pyrochlore calcium pyrotantalate, uniaxially strained by +1% along [110] by PET-OMAD-S (machine-learned potential) => energy relative to the unstrained cell 0.965 meV/atom, uniaxial stress, positive in tension 2.417 GPa
laitakarite (Bi4Se3), +2% equibiaxial strain in (10-10), other strain components zero by CHGNet 0.3.0+D3(BJ) (machine-learned potential) => energy relative to the unstrained cell 6.116 meV/atom, mean in-plane stress, positive in tension 1.497 GPa
Hg4Mg3Se2Te5 (R3m), uniaxially strained by -1.6% along [0001] by r2SCAN meta-GGA => energy relative to the unstrained cell 1.385 meV/atom, uniaxial stress, positive in tension -0.837 GPa
SrAg2SnS4 (I222), -1.6% uniaxial strain along [010] by r2SCAN meta-GGA => energy relative to the unstrained cell 0.569 meV/atom, uniaxial stress, positive in tension -0.445 GPa